Within HSE06, HfO2:Tb (6.25 cat%) in the monoclinic P21/c phase with compensating V_O on 1.56% of sites (fully relaxed Hf30Tb2O63 supercell, one special quasi-random structure) (remark: not checked against measurements) is found to have a smallest of the three pseudocubic lattice parameters of 5.164 Å, an intermediate axis length of the pseudocubic unit cell of 5.187 Å and a longest pseudocubic axis of 5.328 Å.

Within PBEsol, HfO2 in the antipolar Pbca structure, dual-substituted on the cation sublattice with 9.38% La and 9.38% P (fully relaxed Hf26La3P3O64 supercell, one special quasi-random structure) (remark: not checked against measurements) is found to have a smallest of the three pseudocubic lattice parameters of 5.034 Å, an intermediate axis length of the pseudocubic unit cell of 5.068 Å and a longest pseudocubic axis of 5.304 Å.

P42/nmc-phase HfO2 whose cation sites are 12.5% Y and whose O sites are 3.12% vacant, the vacancies compensating the dopant (in-plane cell vectors of the polar phase's (001) plane scaled by -2% biaxial strain, own orientation of lowest energy, one special quasi-random Hf28Y4O62 cell) was studied in LDA (remark: not checked against measurements; the tetragonal cell is distorted, and is tetragonal only on average), where its smallest of the three pseudocubic lattice parameters equals 4.916 Å, its intermediate axis length of the pseudocubic unit cell equals 5.084 Å and its longest pseudocubic axis equals 5.111 Å.

Within r2SCAN, antipolar orthorhombic (Pbca) Hf0.5Zr0.5O2 (clamped to the polar phase's (101) plane at +1% biaxial strain, in its own lowest orientation, one quasi-random Hf16Zr16O64 cell) (remark: not checked against measurements) is found to have a smallest of the three pseudocubic lattice parameters of 5.050 Å, an intermediate axis length of the pseudocubic unit cell of 5.101 Å and a longest pseudocubic axis of 5.273 Å.

P21/c ZrO2 with 6.25% of the cations replaced by Y and 3.12% by W (fully relaxed Zr29Y2WO64 supercell, one special quasi-random structure) was studied in PBEsol (remark: not checked against measurements), where its smallest of the three pseudocubic lattice parameters equals 5.139 Å, its intermediate axis length of the pseudocubic unit cell equals 5.220 Å and its longest pseudocubic axis equals 5.303 Å.

Within PBEsol, (Al,Nb)-codoped HfO2 in the non-polar Pbcn phase, with Al on 6.25% and Nb on 6.25% of cation sites (in-plane cell vectors of the polar phase's (001) plane scaled by 0% biaxial strain, own orientation of lowest energy, one special quasi-random Hf28Al2Nb2O64 cell) (remark: not checked against measurements) is found to have a smallest of the three pseudocubic lattice parameters of 4.980 Å, an intermediate axis length of the pseudocubic unit cell of 5.230 Å and a longest pseudocubic axis of 5.573 Å.

Within r2SCAN, (Sc,V)-codoped HfO2 in the non-polar Pbcn phase, with Sc on 9.38% and V on 9.38% of cation sites (fully relaxed Hf26Sc3V3O64 supercell, one special quasi-random structure) (remark: not checked against measurements) is found to have a smallest of the three pseudocubic lattice parameters of 4.862 Å, an intermediate axis length of the pseudocubic unit cell of 5.175 Å and a longest pseudocubic axis of 5.717 Å.

Within LDA, ZrO2 in the antipolar Pbca structure with a cation-site Sn doping level of 6.25% (in-plane cell vectors of the polar phase's (001) plane scaled by +2% biaxial strain, own orientation of lowest energy, one special quasi-random Zr30Sn2O64 cell) (remark: not checked against measurements) is found to have a smallest of the three pseudocubic lattice parameters of 4.900 Å, an intermediate axis length of the pseudocubic unit cell of 5.114 Å and a longest pseudocubic axis of 5.321 Å.

Within r²SCAN+rVV10, Pca2₁ Hf0.5Zr0.5O2 with 6.25% Mg on cation sites, compensated by vacancies on 3.12% of O sites (in-plane cell vectors of the polar phase's (001) plane scaled by -2% biaxial strain, own orientation of lowest energy, one special quasi-random Hf15Zr15Mg2O62 cell) (remark: not checked against measurements) is found to have a smallest of the three pseudocubic lattice parameters of 4.944 Å, an intermediate axis length of the pseudocubic unit cell of 5.116 Å and a longest pseudocubic axis of 5.253 Å.

tetragonal (P42/nmc) HfO2 with La on 3.12% of the cation sites and H on 1.56% of the anion sites (stress-free, one quasi-random Hf31LaO63H cell) was studied in PBEsol (remark: not checked against measurements), where its smallest of the three pseudocubic lattice parameters equals 5.069 Å, its intermediate axis length of the pseudocubic unit cell equals 5.070 Å and its longest pseudocubic axis equals 5.186 Å.

Within r2SCAN, antipolar orthorhombic (Pbca) ZrO2 with La on 6.25% of the cation sites and Nb on 6.25% of the cation sites (clamped to the polar phase's (001) plane at -2% biaxial strain, in its own lowest orientation, one quasi-random Zr28La2Nb2O64 cell) (remark: not checked against measurements) is found to have a smallest of the three pseudocubic lattice parameters of 5.006 Å, an intermediate axis length of the pseudocubic unit cell of 5.206 Å and a longest pseudocubic axis of 5.292 Å.

Within r2SCAN, Hf0.5Zr0.5O2 in the antipolar Pbca structure, dual-substituted on the cation sublattice with 6.25% La and 6.25% Ta (in-plane cell vectors of the polar phase's (001) plane scaled by 0% biaxial strain, own orientation of lowest energy, one special quasi-random Hf14Zr14La2Ta2O64 cell) (remark: not checked against measurements) is found to have a smallest of the three pseudocubic lattice parameters of 5.063 Å, an intermediate axis length of the pseudocubic unit cell of 5.089 Å and a longest pseudocubic axis of 5.291 Å.

P21/c HfO2 with 3.12% of the cations replaced by Ba and 6.25% by Ta (fully relaxed Hf29Ta2BaO64 supercell, one special quasi-random structure) was studied in r²SCAN+rVV10 (remark: not checked against measurements), where its smallest of the three pseudocubic lattice parameters equals 5.107 Å, its intermediate axis length of the pseudocubic unit cell equals 5.201 Å and its longest pseudocubic axis equals 5.260 Å.

polar orthorhombic ZrO2 (No. 29) with 3.12% of the anions replaced by N and 1.56% of the O sites vacant to balance charge (pseudomorphic to the polar phase's (111) plane biaxially strained by 0%, adopting its own minimum-energy orientation, Zr32O61N2 cell) was studied in LDA (remark: not checked against measurements), where its smallest of the three pseudocubic lattice parameters equals 5.028 Å, its intermediate axis length of the pseudocubic unit cell equals 5.045 Å and its longest pseudocubic axis equals 5.208 Å.

P21/c Hf0.5Zr0.5O2 with 6.25% of the cations replaced by Ge and 6.25% by Ce (fully relaxed Hf14Zr14Ge2Ce2O64 supercell, one special quasi-random structure) was studied in HSE06 (remark: not checked against measurements), where its smallest of the three pseudocubic lattice parameters equals 5.142 Å, its intermediate axis length of the pseudocubic unit cell equals 5.144 Å and its longest pseudocubic axis equals 5.381 Å.

Within r²SCAN+rVV10, ZrO2:Eu (6.25 cat%) in the monoclinic P21/c phase with compensating V_O on 1.56% of sites (fully relaxed Zr30Eu2O63 supercell, one special quasi-random structure) (remark: not checked against measurements) is found to have a smallest of the three pseudocubic lattice parameters of 5.175 Å, an intermediate axis length of the pseudocubic unit cell of 5.235 Å and a longest pseudocubic axis of 5.334 Å.